Simulation summary

formula; space group; system; functional; remark; result
Mg5RhZn; P4/mmm; -; LDA; -; atomic volume 18.6 Å³/atom
Ca2ZnNSb; P2_1/m; +1% biaxial strain in (100), no Poisson relaxation; HSE06; -; "calculated direct band gap 1.458 eV; E(ε) − E(0) 1.967 meV/atom; mean in-plane stress σ∥ (positive = tensile) 1.244 GPa"
CdZrO3; Pnma; -; PET-OMAD-S (machine-learned potential); -; atomic volume 12.5 Å³/atom
CaInAlSe4; I-4; -; SevenNet-0 (machine-learned potential); doubtful: it relaxed to a cell whose proportions differ from the given one's by over 8%; atomic volume 31.4 Å³/atom